Simulation summary

•N≡Ga3 dangling bond with an added H, near the interface of Si₃N₄ on polar-face GaN, depth 1.0 Å in the GaN, N-polar (000-1) face against Si₃N₄, interface 2 / r2SCAN (remark: one site in one model; a lower structure may be missing; not checked against measurements) / E_b,H (positive if bound) w.r.t. interstitial H 4.9 Å into GaN at E_F = E_V(GaN): 1.63 eV / H trapping energy relative to the H interstitial 4.9 Å into GaN (positive = bound), E_F at the gap center of GaN: 2.46 eV / binding energy (positive if bound) relative to interstitial H 4.9 Å into the GaN, Fermi level at the CBM of GaN: 2.46 eV